Computed values

Within r2SCANh, Bi3GaTa12O36 [Cm] (no spin) is found to have a density of 8.34 g/cm³.

Within r2SCAN+rVV10, triclinic Ag16Cd7Ge8IrTe8Se24 [P1, triclinic] is found to have a density of 6.00 g/cm³, an energy above competing phases of 80 meV/atom, a cohesive energy of 3.14 eV/atom and a states at Fermi level of 0.00 per eV per atom.

Within DFT (PBEsol), 6H-CaAlSi is found to have a density of 2.44 g/cm³, an energy above competing phases of 5 meV/atom and a states at Fermi level of 0.34 per eV per atom.

Within r2SCAN+rVV10, cubic Nb2PdSn [Fm-3m, cubic] is found to have a density of 9.54 g/cm³, a cohesive energy of 5.41 eV/atom and a states at Fermi level of 0.882 per eV per atom.